{"formula": "LaCo3Ni2", "sg": "P6/mmm, #191", "xc": "r²SCAN", "remark": "the magnetic order is undecided", "total magnetic moment per atom [μ_B/atom]": 0.8}
{"formula": "RhBi2", "sg": "P31m, #157", "xc": "PBEsol", "total magnetic moment per atom [μ_B/atom]": 0.0}
{"formula": "Na3Co7O14", "sg": "Cm", "xc": "r²SCAN+U+rVV10", "total magnetic moment per atom [μ_B/atom]": 0.0}
{"formula": "CsPd4Se2Cl4", "sg": "I-42m, #121", "xc": "r²SCAN", "total magnetic moment per atom [μ_B/atom]": 0.0}
{"formula": "Y(BF4)3", "sg": "R3c, #161", "xc": "r²SCAN", "total magnetic moment per atom [μ_B/atom]": 0.0}
{"formula": "Pt2ZnAl", "sg": "P4/mmm", "xc": "r²SCAN", "total magnetic moment per atom [μ_B/atom]": 0.0}
{"formula": "Na4CaPd15", "sg": "P4/mmm, #123", "xc": "BEEF-vdW", "total magnetic moment per atom [μ_B/atom]": 0.0}
{"formula": "CdSnS2", "sg": "Pnma, #62", "xc": "r²SCAN", "total magnetic moment per atom [μ_B/atom]": 0.0}
{"formula": "MgGa2N2", "sg": "P3m1, #156", "xc": "r²SCAN", "total magnetic moment per atom [μ_B/atom]": 0.0}
{"formula": "Fe7Ge4", "sg": "Cmcm, #63", "xc": "r²SCAN", "remark": "the magnetic order is undecided", "total magnetic moment per atom [μ_B/atom]": 1.1}
{"formula": "Ca3Ag6As4S12", "sg": "R3, #146", "xc": "r²SCAN", "total magnetic moment per atom [μ_B/atom]": 0.0}
{"formula": "indium(II) sulfide (InS)", "sg": "I4/mcm, #140", "xc": "r²SCAN+rVV10", "total magnetic moment per atom [μ_B/atom]": 0.0}
{"formula": "tetragonal diindium trisulfide", "xc": "r²SCAN", "total magnetic moment per atom [μ_B/atom]": 0.0}
{"formula": "SrCu2GeSe4", "sg": "I222, #23", "xc": "r²SCAN+rVV10", "total magnetic moment per atom [μ_B/atom]": 0.0}
{"formula": "ReRh", "sg": "Pmma, #51", "xc": "PBEsol", "total magnetic moment per atom [μ_B/atom]": 0.0}
{"formula": "Tl2TiO3", "sg": "P21, #4", "xc": "r²SCAN", "total magnetic moment per atom [μ_B/atom]": 0.0}
{"formula": "PbIn16Se7S16", "sg": "C2", "xc": "HSE06", "total magnetic moment per atom [μ_B/atom]": 0.0}
{"formula": "monoclinic NbTe2", "sg": "C2/m", "xc": "optB86b-vdW", "total magnetic moment per atom [μ_B/atom]": 0.0}
{"formula": "Li6Co7", "sg": "P6/m", "xc": "r²SCAN", "total magnetic moment per atom [μ_B/atom]": 0.9}
{"formula": "NaPuO3", "sg": "Pnma, #62", "xc": "r²SCAN", "total magnetic moment per atom [μ_B/atom]": 0.6}
{"formula": "nordenskiöldine (CaSn(BO3)2)", "xc": "r²SCAN+rVV10", "total magnetic moment per atom [μ_B/atom]": 0.0}
{"formula": "Zr2N2Se", "sg": "P-3m1, #164", "xc": "HSE06", "total magnetic moment per atom [μ_B/atom]": 0.0}
{"formula": "Ca15Eu(O2)16", "sg": "I4/mmm, #139", "xc": "PBE0", "remark": "the magnetic order is undecided", "total magnetic moment per atom [μ_B/atom]": 0.1}
{"formula": "Sr3CdB8S16", "sg": "P2, #3", "xc": "r²SCAN", "total magnetic moment per atom [μ_B/atom]": 0.0}
{"formula": "Bi3O2Se3", "sg": "I4/mmm, #139", "xc": "r²SCAN+rVV10", "total magnetic moment per atom [μ_B/atom]": 0.0}
{"formula": "Y4N2Te3", "sg": "P21/c, #14", "xc": "r²SCAN", "total magnetic moment per atom [μ_B/atom]": 0.0}
{"formula": "CaZrN2", "sg": "C2/c, #15", "xc": "r²SCAN", "total magnetic moment per atom [μ_B/atom]": 0.0}
{"formula": "NaMg15Zn16HTe31", "sg": "Cm, #8", "xc": "HSEsol", "total magnetic moment per atom [μ_B/atom]": 0.0}
{"formula": "Y2Zr7N10", "sg": "P63/mmc", "xc": "r²SCAN", "total magnetic moment per atom [μ_B/atom]": 0.0}
{"formula": "TiCoGa5", "sg": "P4/mbm, #127", "xc": "r²SCAN", "total magnetic moment per atom [μ_B/atom]": 0.0}
{"formula": "Zr13Ta3N16", "sg": "Pm-3m, #221", "xc": "r²SCAN", "total magnetic moment per atom [μ_B/atom]": 0.0}
{"formula": "Nb2VO3", "sg": "P4/mmm", "xc": "PBEsol", "remark": "the magnetic order is undecided", "total magnetic moment per atom [μ_B/atom]": 0.0}